Simulation summary

- Rb$_{2}$La$_{2}$NpS$_{6}$ [C2/m]: r2SCAN+rVV10 electron density of states mass 5.6 m_e, effective density of conduction states at 300 K 3.3e+20 per cm³, distance to the next conduction band of its spin 0.01 eV, distance to the conduction bottom of the other spin 0.62 eV, hole mass 6.2 m_e, hole density of states mass 7.2 m_e
- Bi4B6O15 [C2/c]: r2SCAN meta-GGA electron density of states mass 1.8 m_e, effective density of conduction states at 300 K 5.8e+19 per cm³, distance to the next conduction band 0.00 eV, hole mass 8.1 m_e, hole density of states mass 9.6 m_e, effective density of valence states at 300 K 7.5e+20 per cm³